DFT results

bare GaAs(110) surface, C atom (bonded to 3 H and Pt; C-Pt 2.03 Å) of intact adsorbed Pt(MeCp)Me3, coverage 0.74 per nm²
functional: r2SCAN on r2SCAN+rVV10 geometries
remark: partly dissociated, with a bond stretched by over 18%
Bader charge of C (ground state): 0.01 e

Mo(110)-(2×1) with 0.5 ML of O in threefold hollow sites, C atom (bonded to 3 H and C; one of 4 alike) of intact adsorbed Si(OEt)4, coverage 0.89 per nm²
functional: r2SCAN on r2SCAN+rVV10 geometries
remark: at best metastable, as a reacted form is lower
Bader charge of C (ground state): 0.02 e
range of the initial-state C 1s shifts over the like atoms (highest less lowest): 0.41 eV

a-HfO₂ with OH coverage of 6.7 nm⁻², C atom (in C4H10O3P; bonded to 2 H and 2 C; one of 2 alike) of reacted BuPO3H2 (split into C4H10O3P (on Hf) and H (on O)), coverage 0.42 per nm²
functional: r2SCAN on r2SCAN+rVV10 geometries
remark: one small patch, and a learned potential made the glass; other products may be lower
Bader charge of C (ground state): 0.04 e
Bader charge of C (with the core hole, counting its charge): -1.04 e
adsorbate's gain of Bader electrons with the core hole (which overstates the charge transfer): 0.07
range of the initial-state C 1s shifts over the like atoms (highest less lowest): 0.06 eV

α-cristobalite SiO₂(101) slab with a surface F density of 4.9 atoms/nm², C atom (bonded to 3 H and N; C-N 1.45 Å; one of 3 alike) of intact adsorbed Hf(NEtMe)4, coverage 0.61 per nm²
functional: r2SCAN on r2SCAN+rVV10 geometries
Bader charge of C (ground state): 0.37 e
Bader charge of C (with the core hole, counting its charge): -0.75 e
adsorbate's gain of Bader electrons with the core hole (which overstates the charge transfer): 0.06
range of the initial-state C 1s shifts over the like atoms (highest less lowest): 0.40 eV

(001)-oriented anatase TiO₂ after surface hydroxylation (4.7 × 10¹⁴ terminal OH groups/cm²), C atom (bonded to 3 H and N; 5.4 Å above the adsorbate-free surface's top heavy atom; one of 4 alike) of intact adsorbed HfCp(NMe2)3, coverage 0.78 per nm²
functional: r2SCAN on r2SCAN+rVV10 geometries
remark: the real surface's full reconstruction is left out; at best metastable, as a reacted form is lower
Bader charge of C (ground state): 0.38 e
Bader charge of C (with the core hole, counting its charge): -0.75 e
adsorbate's gain of Bader electrons with the core hole (which overstates the charge transfer): 0.11
range of the initial-state C 1s shifts over the like atoms (highest less lowest): 0.27 eV

(0001)-oriented β-Si₃N₄ with surface concentrations of 6.0 × 10¹⁴ NH₂/cm² and 6.0 × 10¹⁴ NH/cm², C atom (in C5H5Ni; bonded to H and 2 C; one of 3 alike) of the adsorbed product of the step N-H* + NiCp2 → N-Ni(C5H5)* + CpH, coverage 0.67 per nm²
functional: r2SCAN on r2SCAN+rVV10 geometries
remark: the product may have lower forms
Bader charge of C (ground state): -0.14 e
Bader charge of C (with the core hole, counting its charge): -1.25 e
adsorbate's gain of Bader electrons with the core hole (which overstates the charge transfer): 0.25
range of the initial-state C 1s shifts over the like atoms (highest less lowest): 0.23 eV

a-Al₂O₃ with OH coverage of 7.2 nm⁻², C atom (in a molecule with no bond to the surface; bonded to H, 2 C and Ru; C-C 1.42 to 1.43 Å, C-Ru 2.19 Å; one of 2 alike) of intact adsorbed tricarbonyl(1,3-cyclohexadiene)ruthenium, coverage 0.90 per nm²
functional: r2SCAN on r2SCAN+rVV10 geometries
remark: one small patch, and a learned potential made the glass; the surface is metastable, as it has a lower form
Bader charge of C (ground state): -0.13 e
Bader charge of C (with the core hole, counting its charge): -1.21 e
adsorbate's gain of Bader electrons with the core hole (which overstates the charge transfer): 0.06
range of the initial-state C 1s shifts over the like atoms (highest less lowest): 0.08 eV

bare Ru(0001), C atom (bonded to O and Co; one of 2 alike) of intact adsorbed dicobalt hexacarbonyl tert-butylacetylene, coverage 0.63 per nm²
functional: r2SCAN on r2SCAN+rVV10 geometries
remark: partly dissociated, with a bond stretched by over 18%
Bader charge of C (ground state): 1.02 e
Bader charge of C (with the core hole, counting its charge): 0.40 e
adsorbate's gain of Bader electrons with the core hole (which overstates the charge transfer): 0.95

4H-carborundum, interstitial C next to substitutional Al on the Si site, 4H polytype, charge -1, on the Si site with 4 C at 1.88 to 1.89 Å and the C site with 4 Si at 1.88 to 1.90 Å
functional: r2SCAN meta-GGA
Bader charge of C (one atom 1.1 Å from the defect's centre): -1.42 e
Bader charge of C (one atom 1.4 Å from the defect's centre): -1.54 e
Bader charge of C (one atom 2.2 Å from the defect's centre): -2.74 e
Bader charge of Si (one atom 2.4 Å from the defect's centre): 2.79 e
Bader charge of Si (one atom 2.5 Å from the defect's centre): 2.74 e
Bader charge of C (one atom 2.5 Å from the defect's centre): -2.79 e

bare MgO(100) surface, C atom (in C5HF6O2; bonded to O and 2 C; one of 2 alike) of reacted hexafluoroacetylacetone (enol) (split into C5HF6O2 (on Mg) and H (on O)), coverage 0.71 per nm²
functional: r2SCAN on r2SCAN+rVV10 geometries
remark: other products may be lower
Bader charge of C (ground state): 0.88 e

bare Pd(111), C atom (in CH3; bonded to 3 H, and to Pd of the surface) of the adsorbed product of the step AlMe3 → AlMe2* + Me*, coverage 0.95 per nm²
functional: r2SCAN on r2SCAN+rVV10 geometries
remark: the product may have lower forms
Bader charge of C (ground state): -0.15 e
Bader charge of C (with the core hole, counting its charge): -1.08 e
adsorbate's gain of Bader electrons with the core hole (which overstates the charge transfer): 0.79

Si(111):H with a single H on every topmost Si atom, C atom (in C3H7O; bonded to H, O and 2 C) of reacted acetone (turned into C3H7O (with H from the slab, on Si)), coverage 0.87 per nm²
functional: r2SCAN on r2SCAN+rVV10 geometries
remark: other products may be lower
Bader charge of C (ground state): 0.54 e
Bader charge of C (with the core hole, counting its charge): -0.58 e
adsorbate's gain of Bader electrons with the core hole (which overstates the charge transfer): 0.17

adsorbate-free Al (111) facet, C atom (in C6H5CoO; bonded to H, 2 C and Co; one of 5 alike) of the adsorbed product of the step CoCp(CO)2 → Co(C5H5)(CO)* + CO*, coverage 0.91 per nm²
functional: r2SCAN on r2SCAN+rVV10 geometries
remark: the product may have lower forms
Bader charge of C (ground state): -0.16 e
range of the initial-state C 1s shifts over the like atoms (highest less lowest): 0.13 eV

clean monoclinic ZrO₂(1̄11) slab, C atom (in C12H10Co2O6; bonded to 3 C and Co) of reacted dicobalt hexacarbonyl tert-butylacetylene (rearranged), coverage 0.75 per nm²
functional: r2SCAN on r2SCAN+rVV10 geometries
remark: other products may be lower
Bader charge of C (ground state): -0.08 e
Bader charge of C (with the core hole, counting its charge): -1.15 e
adsorbate's gain of Bader electrons with the core hole (which overstates the charge transfer): 0.18

adsorbate-free Ta (110) facet, C atom (in C3H7O; bonded to H, O and 2 C) of reacted iPrOH (split into C3H7O (on Ta) and H (on Ta)), coverage 0.81 per nm²
functional: r2SCAN on r2SCAN+rVV10 geometries
remark: other products may be lower
Bader charge of C (ground state): 0.35 e
Bader charge of C (with the core hole, counting its charge): -0.69 e
adsorbate's gain of Bader electrons with the core hole (which overstates the charge transfer): 0.47

bare w-ZnO(101̄0), C atom (in C9H17N2Zr; bonded to 3 H and N; one of 4 alike) of the adsorbed product of the step ZrCp(NMe2)3 → Zr(C5H5)(NMe2)2* + NMe2*, coverage 0.75 per nm²
functional: r2SCAN on r2SCAN+rVV10 geometries
remark: the product may have lower forms
Bader charge of C (ground state): 0.32 e
Bader charge of C (with the core hole, counting its charge): -0.76 e
adsorbate's gain of Bader electrons with the core hole (which overstates the charge transfer): 0.19
range of the initial-state C 1s shifts over the like atoms (highest less lowest): 0.22 eV

bare Ge(100) p(2×2) surface with tilted dimers, C atom (bonded to H, 2 C and Pt) of intact adsorbed Pt(MeCp)Me3, coverage 0.78 per nm²
functional: r2SCAN on r2SCAN+rVV10 geometries
remark: partly dissociated, with a bond stretched by over 18%; at best metastable, as a reacted form is lower; less sure, as electrons probably drifted into a level that the hole pulls down
Bader charge of C (with the core hole, counting its charge): -1.22 e
adsorbate's gain of Bader electrons with the core hole (which overstates the charge transfer): 0.40

hydroxyl-covered hexagonal La₂O₃(0001) bearing 10.0 OH groups per square nanometer, C atom (bonded to 3 H and C; one of 2 alike) of intact adsorbed acetylacetone (enol), coverage 0.83 per nm²
functional: r2SCAN on r2SCAN+rVV10 geometries
remark: one of several forms of this termination; the surface is metastable, as it has a lower form; at best metastable, as a reacted form is lower; a bond of the surface opens
Bader charge of C (ground state): 0.03 e
range of the initial-state C 1s shifts over the like atoms (highest less lowest): 0.34 eV

bare NiSi(010), in the setting Pnma, whose b is the shortest axis, C atom (bonded to H and 2 C; one of 2 alike) of intact adsorbed RuCp2, coverage 0.89 per nm²
functional: r2SCAN on r2SCAN+rVV10 geometries
remark: the thin slab distorts; the surface is metastable, as it has a lower form; partly dissociated, with a bond stretched by over 18%
Bader charge of C (ground state): -0.03 e
Bader charge of C (with the core hole, counting its charge): -1.26 e
adsorbate's gain of Bader electrons with the core hole (which overstates the charge transfer): 0.70
range of the initial-state C 1s shifts over the like atoms (highest less lowest): 0.22 eV